Simulation summary

1. vacuum-separated Hf0.5Zr0.5O2 (101) slab containing 8 cation planes and constructed from the non-centrosymmetric orthorhombic structure (space group Pca2_1), polar axis c, Hf and Zr in alternate planes, with 1 × (O replaced by N on the positive face and O replaced by F on the negative face) per 37 Å² cell: one-shot HSE06 on r2SCAN+rVV10 orbitals and geometries (remark: not checked against measurements; the bare film is only metastable) energy change from the bare film (per pair of charges put on the faces, taking up HF and NH3 and giving off H2O, negative if favorable) -0.374 eV, IP − IP_bare (each from the bulk valence band edge and averaged over both faces) 0.46 eV
2. antipolar Pbca ZrO2 (010) slab in vacuum (6 cation layers), Miller indices referred to a 10.1 × 5.3 × 5.1 Å cell, 2 H2O adsorbed per 51 Å² surface cell on each side: one-shot HSE06 on r2SCAN+rVV10 orbitals and geometries (remark: the same calculation in r2SCAN+rVV10 missed its lab check; the bare film is only metastable) adsorption energy per H2O relative to the bare film (negative if favorable) -1.862 eV